r2SCAN predicts that Sc3RhGa2AlSn2 (Amm2) has an electrons per atom (filled shells, Sc 3d) of 1.9, a band centre from the Fermi level (filled shells, Sc 3d) of -2.17 eV, an electrons per atom (filled shells, Rh 4d) of 8.4, a band centre from the Fermi level (filled shells, Rh 4d) of -3.19 eV, an electrons per atom (filled shells, Ga 4s) of 1.1 and a band centre from the Fermi level (filled shells, Ga 4s) of -7.25 eV.

r2SCAN gives cubic mercury difluoride (Fm-3m, cubic) an electrons per atom (filled shells, Hg 5d) of 9.9, a band centre from the valence band top (filled shells, Hg 5d) of -3.28 eV, an electrons per atom (filled shells, F 2p) of 5.7 and a band centre from the valence band top (filled shells, F 2p) of -2.13 eV.

r2SCAN gives tetragonal CoNNi2Zn (P4/mmm, tetragonal) an electrons per atom (filled shells, N 2p) of 4.4 and a band centre from the Fermi level (filled shells, N 2p) of -7.08 eV.

r2SCAN gives orthorhombic BiNi2Sn (Pmmn, orthorhombic) an electrons per atom (filled shells, Bi 6s) of 1.8, a band centre from the Fermi level (filled shells, Bi 6s) of -11.32 eV, an electrons per atom (filled shells, Bi 6p) of 3.3 and a band centre from the Fermi level (filled shells, Bi 6p) of -3.61 eV.

r2SCAN predicts that A15 PtTa3 has an electrons per atom (filled shells, Ta 5d) of 4.0, a band centre from the Fermi level (filled shells, Ta 5d) of -2.68 eV, an electrons per atom (filled shells, Pt 5d) of 8.7 and a band centre from the Fermi level (filled shells, Pt 5d) of -4.71 eV.

r2SCAN predicts that cubic AgLa12Ni6 (Im-3, cubic) has an electrons per atom (filled shells, La 5d) of 2.3, a band centre from the Fermi level (filled shells, La 5d) of -1.57 eV, an electrons per atom (filled shells, La 4f) of 0.2, a band centre from the Fermi level (filled shells, La 4f) of -1.44 eV, an electrons per atom (filled shells, Ni 3d) of 8.8 and a band centre from the Fermi level (filled shells, Ni 3d) of -2.13 eV.

r2SCAN predicts that cubic GaNiPdZr (F-43m, cubic) has an electrons per atom (filled shells, Ga 4s) of 1.2, a band centre from the Fermi level (filled shells, Ga 4s) of -7.22 eV, an electrons per atom (filled shells, Ga 4p) of 2.6 and a band centre from the Fermi level (filled shells, Ga 4p) of -3.25 eV.

r2SCAN predicts that monoclinic P3S2SeY6 (C2/m, monoclinic) has an electrons per atom (filled shells, Y 4d) of 2.0, an electrons per atom (filled shells, P 3p) of 4.0, a band centre from the Fermi level (filled shells, P 3p) of -3.40 eV, an electrons per atom (filled shells, Se 4p) of 4.7, a band centre from the Fermi level (filled shells, Se 4p) of -4.85 eV and an electrons per atom (filled shells, S 3p) of 4.7.

r²SCAN+rVV10 gives trigonal Ag2BaSb2Sn (P-3m1, trigonal) an electrons per atom (filled shells, Sn 5p) of 2.2, a band centre from the Fermi level (filled shells, Sn 5p) of -3.72 eV, an electrons per atom (filled shells, Sb 5s) of 1.7, a band centre from the Fermi level (filled shells, Sb 5s) of -9.27 eV, an electrons per atom (filled shells, Sb 5p) of 4.1 and a band centre from the Fermi level (filled shells, Sb 5p) of -2.47 eV.

r2SCAN predicts that tetragonal GaO16Rh3Sr8 (I-42m, tetragonal) has an electrons per atom (filled shells, O 2p) of 5.1 and a band centre from the Fermi level (filled shells, O 2p) of -2.77 eV.

r2SCAN predicts that Hf2ZnSb3 (P-4m2) has an electrons per atom (filled shells, Sb 5p) of 3.6 and a band centre from the Fermi level (filled shells, Sb 5p) of -2.93 eV.

r2SCAN predicts that orthorhombic Ba4O8SbTl (Cmmm, orthorhombic) has an electrons per atom (filled shells, Sb 5s) of 0.7, a band centre from the valence band top (filled shells, Sb 5s) of -7.37 eV, an electrons per atom (filled shells, Sb 5p) of 1.1, a band centre from the valence band top (filled shells, Sb 5p) of -4.03 eV, an electrons per atom (filled shells, O 2p) of 5.2 and a band centre from the valence band top (filled shells, O 2p) of -1.57 eV.